Computed values

At the DFT-r2SCAN level, Heusler Ru2HfSn (Fm-3m) shows a bulk/shear modulus ratio of 1.78, a longitudinal wave velocity of 5.49 km s⁻¹, a transverse sound velocity of 3.11 km s⁻¹, an average sound velocity of 3.46 km s⁻¹, a T$_{Debye}$ of 405 K and a minimum phonon thermal conductivity of 1.0 W/mK.

According to r2SCAN+rVV10, C$_4$H$_8$Cl$_2$NpO$_3$ (C2/c) has a bulk/shear modulus ratio of 1.97, a longitudinal wave velocity of 2.93 km s⁻¹, a transverse sound velocity of 1.61 km s⁻¹, an average sound velocity of 1.80 km s⁻¹, a T$_{Debye}$ of 235 K and a minimum phonon thermal conductivity of 0.66 W/mK.

At the DFT-r2SCAN level, V$_3$MoS$_6$ (P6$_3$22) shows a bulk/shear modulus ratio of 1.15, a longitudinal wave velocity of 6.63 km s⁻¹, a transverse sound velocity of 4.21 km s⁻¹, an average sound velocity of 4.62 km s⁻¹, a T$_{Debye}$ of 544 K and a minimum phonon thermal conductivity of 1.3 W/mK.

At the DFT-r2SCAN level, YbCuSb$_2$ (P4/nmm) (remark: metallic, and in good metals electrons carry most of the heat) shows a bulk/shear modulus ratio of 2.23, a longitudinal wave velocity of 3.32 km s⁻¹, a transverse sound velocity of 1.76 km s⁻¹, an average sound velocity of 1.97 km s⁻¹, a T$_{Debye}$ of 207 K and a minimum phonon thermal conductivity of 0.47 W/mK.

At the DFT-r2SCAN level, Mg2Sc3TiS8 (R-3m) shows a bulk/shear modulus ratio of 2.71, a longitudinal wave velocity of 6.50 km s⁻¹, a transverse sound velocity of 3.23 km s⁻¹, an average sound velocity of 3.63 km s⁻¹, a T$_{Debye}$ of 390 K and a minimum phonon thermal conductivity of 0.94 W/mK.

According to DFT-r2SCAN, Ba$_2$Pd$_2$Al$_3$ (C2/m) (remark: metallic, and in good metals electrons carry most of the heat) has a bulk/shear modulus ratio of 2.31, a longitudinal wave velocity of 4.05 km s⁻¹, a transverse sound velocity of 2.12 km s⁻¹, an average sound velocity of 2.37 km s⁻¹, a T$_{Debye}$ of 244 K and a minimum phonon thermal conductivity of 0.55 W/mK.

According to DFT-r2SCAN, LaY$_2$Pt$_4$ (Immm) (remark: metallic, and in good metals electrons carry most of the heat) has a bulk/shear modulus ratio of 4.35, a longitudinal wave velocity of 3.60 km s⁻¹, a transverse sound velocity of 1.51 km s⁻¹, an average sound velocity of 1.71 km s⁻¹, a T$_{Debye}$ of 180 K and a minimum phonon thermal conductivity of 0.46 W/mK.

At the DFT-r2SCAN level, Ca$_2$Zn$_5$Ga$_3$ (Ibam) (remark: metallic, and in good metals electrons carry most of the heat) shows a bulk/shear modulus ratio of 2.00, a longitudinal wave velocity of 4.47 km s⁻¹, a transverse sound velocity of 2.45 km s⁻¹, an average sound velocity of 2.73 km s⁻¹, a T$_{Debye}$ of 307 K and a minimum phonon thermal conductivity of 0.74 W/mK.

At the r2SCAN+rVV10 level, La$_2$RhTe (R$\bar{3}$m) (remark: metallic, and in good metals electrons carry most of the heat) shows a bulk/shear modulus ratio of 2.41, a longitudinal wave velocity of 3.79 km s⁻¹, a transverse sound velocity of 1.96 km s⁻¹, an average sound velocity of 2.20 km s⁻¹, a T$_{Debye}$ of 211 K and a minimum phonon thermal conductivity of 0.45 W/mK.

At the DFT-r2SCAN level, BaAgCr$_2$O$_8$ (P$\bar{1}$) shows a bulk/shear modulus ratio of 2.14, a longitudinal wave velocity of 4.14 km s⁻¹, a transverse sound velocity of 2.22 km s⁻¹, an average sound velocity of 2.48 km s⁻¹, a T$_{Debye}$ of 305 K and a minimum phonon thermal conductivity of 0.82 W/mK.

According to r2SCAN+rVV10, GdSb$_2$ (Cmce) (remark: metallic, and in good metals electrons carry most of the heat) has a bulk/shear modulus ratio of 1.80, a longitudinal wave velocity of 3.75 km s⁻¹, a transverse sound velocity of 2.12 km s⁻¹, an average sound velocity of 2.36 km s⁻¹, a T$_{Debye}$ of 231 K and a minimum phonon thermal conductivity of 0.48 W/mK.

At the DFT-r2SCAN level, BaPt2Zn3 (Cmcm) (remark: metallic, and in good metals electrons carry most of the heat) shows a bulk/shear modulus ratio of 2.80, a longitudinal wave velocity of 3.64 km s⁻¹, a transverse sound velocity of 1.79 km s⁻¹, an average sound velocity of 2.01 km s⁻¹, a T$_{Debye}$ of 221 K and a minimum phonon thermal conductivity of 0.55 W/mK.

According to DFT-r2SCAN, Mn$_2$FeZnN (P4/mmm) (remark: metallic, and in good metals electrons carry most of the heat) has a bulk/shear modulus ratio of 1.81, a longitudinal wave velocity of 6.04 km s⁻¹, a transverse sound velocity of 3.41 km s⁻¹, an average sound velocity of 3.79 km s⁻¹, a T$_{Debye}$ of 495 K and a minimum phonon thermal conductivity of 1.4 W/mK.

According to r2SCAN+U, K$_3$Cr(OH)$_6$ (R$\bar{3}$c) has a bulk/shear modulus ratio of 1.98, a longitudinal wave velocity of 4.65 km s⁻¹, a transverse sound velocity of 2.55 km s⁻¹, an average sound velocity of 2.85 km s⁻¹, a T$_{Debye}$ of 377 K and a minimum phonon thermal conductivity of 1.1 W/mK.

According to r2SCAN+rVV10, C10H10N4 (P-1) has a bulk/shear modulus ratio of 2.08, a longitudinal wave velocity of 3.93 km s⁻¹, a transverse sound velocity of 2.13 km s⁻¹, an average sound velocity of 2.37 km s⁻¹, a T$_{Debye}$ of 341 K and a minimum phonon thermal conductivity of 1.1 W/mK.

At the r2SCAN+U level, VSb$_3$(PO$_4$)$_6$ (R3) shows a bulk/shear modulus ratio of 1.46, a longitudinal wave velocity of 6.09 km s⁻¹, a transverse sound velocity of 3.65 km s⁻¹, an average sound velocity of 4.04 km s⁻¹, a T$_{Debye}$ of 510 K and a minimum phonon thermal conductivity of 1.3 W/mK.

At the DFT-r2SCAN level, Y7ScO12 (C2/c) shows a bulk/shear modulus ratio of 2.24, a longitudinal wave velocity of 7.00 km s⁻¹, a transverse sound velocity of 3.70 km s⁻¹, an average sound velocity of 4.14 km s⁻¹, a T$_{Debye}$ of 505 K and a minimum phonon thermal conductivity of 1.3 W/mK.

At the DFT-r2SCAN level, Mg$_2$PdO$_4$ (Cmmm) shows a bulk/shear modulus ratio of 1.56, a longitudinal wave velocity of 6.91 km s⁻¹, a transverse sound velocity of 4.06 km s⁻¹, an average sound velocity of 4.50 km s⁻¹, a T$_{Debye}$ of 606 K and a minimum phonon thermal conductivity of 1.7 W/mK.

According to DFT-r2SCAN, VAl12 (Im-3) (remark: metallic, and in good metals electrons carry most of the heat) has a bulk/shear modulus ratio of 1.72, a longitudinal wave velocity of 7.40 km s⁻¹, a transverse sound velocity of 4.23 km s⁻¹, an average sound velocity of 4.70 km s⁻¹, a T$_{Debye}$ of 551 K and a minimum phonon thermal conductivity of 1.4 W/mK.

According to DFT-r2SCAN, Sr$_2$Pd$_3$O$_8$ (C2/m) has a bulk/shear modulus ratio of 2.94, a longitudinal wave velocity of 5.52 km s⁻¹, a transverse sound velocity of 2.67 km s⁻¹, an average sound velocity of 3.00 km s⁻¹, a T$_{Debye}$ of 373 K and a minimum phonon thermal conductivity of 1.1 W/mK.

At the DFT-r2SCAN level, CrGa2Sb2 (Ibam) (remark: metallic, and in good metals electrons carry most of the heat) shows a bulk/shear modulus ratio of 1.34, a longitudinal wave velocity of 4.69 km s⁻¹, a transverse sound velocity of 2.87 km s⁻¹, an average sound velocity of 3.17 km s⁻¹, a T$_{Debye}$ of 343 K and a minimum phonon thermal conductivity of 0.77 W/mK.

At the r2SCAN+rVV10 level, C$_{13}$H$_{17}$BCl$_2$N$_2$ (Cc) shows a bulk/shear modulus ratio of 2.55, a longitudinal wave velocity of 3.42 km s⁻¹, a transverse sound velocity of 1.73 km s⁻¹, an average sound velocity of 1.94 km s⁻¹, a T$_{Debye}$ of 272 K and a minimum phonon thermal conductivity of 0.84 W/mK.

At the DFT-r2SCAN level, SrMgSi (P4/nmm) (remark: metallic, and in good metals electrons carry most of the heat) shows a bulk/shear modulus ratio of 1.32, a longitudinal wave velocity of 5.51 km s⁻¹, a transverse sound velocity of 3.38 km s⁻¹, an average sound velocity of 3.73 km s⁻¹, a T$_{Debye}$ of 376 K and a minimum phonon thermal conductivity of 0.78 W/mK.

According to r2SCAN+rVV10, K$_2$NaInAs$_2$ (Ibam) has a bulk/shear modulus ratio of 1.72, a longitudinal wave velocity of 3.58 km s⁻¹, a transverse sound velocity of 2.05 km s⁻¹, an average sound velocity of 2.27 km s⁻¹, a T$_{Debye}$ of 221 K and a minimum phonon thermal conductivity of 0.46 W/mK.

According to DFT-r2SCAN, IrPS (P2$_1$3) has a bulk/shear modulus ratio of 1.47, a longitudinal wave velocity of 6.47 km s⁻¹, a transverse sound velocity of 3.87 km s⁻¹, an average sound velocity of 4.28 km s⁻¹, a T$_{Debye}$ of 515 K and a minimum phonon thermal conductivity of 1.3 W/mK.

At the DFT-r2SCAN level, ScHfCo$_2$Al$_4$ (Amm2) (remark: metallic, and in good metals electrons carry most of the heat) shows a bulk/shear modulus ratio of 1.84, a longitudinal wave velocity of 6.13 km s⁻¹, a transverse sound velocity of 3.44 km s⁻¹, an average sound velocity of 3.83 km s⁻¹, a T$_{Debye}$ of 458 K and a minimum phonon thermal conductivity of 1.2 W/mK.

According to r2SCAN+U, CoAsO$_4$ (I4$_1$md) has a bulk/shear modulus ratio of 1.95, a longitudinal wave velocity of 8.22 km s⁻¹, a transverse sound velocity of 4.53 km s⁻¹, an average sound velocity of 5.05 km s⁻¹, a T$_{Debye}$ of 725 K and a minimum phonon thermal conductivity of 2.2 W/mK.

According to DFT-r2SCAN, phosgenite-type lead bromocarbonate has a bulk/shear modulus ratio of 2.92, a longitudinal wave velocity of 3.03 km s⁻¹, a transverse sound velocity of 1.47 km s⁻¹, an average sound velocity of 1.65 km s⁻¹, a T$_{Debye}$ of 181 K and a minimum phonon thermal conductivity of 0.45 W/mK.

At the DFT-r2SCAN level, Ca$_5$Pt$_2$In (I4/mcm) (remark: metallic, and in good metals electrons carry most of the heat) shows a bulk/shear modulus ratio of 1.95, a longitudinal wave velocity of 3.66 km s⁻¹, a transverse sound velocity of 2.02 km s⁻¹, an average sound velocity of 2.25 km s⁻¹, a T$_{Debye}$ of 221 K and a minimum phonon thermal conductivity of 0.47 W/mK.

At the DFT-r2SCAN level, CaYRhPd (F$\bar{4}$3m) (remark: metallic, and in good metals electrons carry most of the heat) shows a bulk/shear modulus ratio of 3.35, a longitudinal wave velocity of 4.23 km s⁻¹, a transverse sound velocity of 1.95 km s⁻¹, an average sound velocity of 2.20 km s⁻¹, a T$_{Debye}$ of 239 K and a minimum phonon thermal conductivity of 0.61 W/mK.

At the r2SCAN+rVV10 level, benzene chromium tricarbonyl (P2$_1$/m) shows a bulk/shear modulus ratio of 2.16, a longitudinal wave velocity of 3.41 km s⁻¹, a transverse sound velocity of 1.83 km s⁻¹, an average sound velocity of 2.04 km s⁻¹, a T$_{Debye}$ of 277 K and a minimum phonon thermal conductivity of 0.82 W/mK.

At the DFT-r2SCAN level, SrMgSbF (P4/nmm) shows a bulk/shear modulus ratio of 1.72, a longitudinal wave velocity of 4.28 km s⁻¹, a transverse sound velocity of 2.45 km s⁻¹, an average sound velocity of 2.72 km s⁻¹, a T$_{Debye}$ of 283 K and a minimum phonon thermal conductivity of 0.62 W/mK.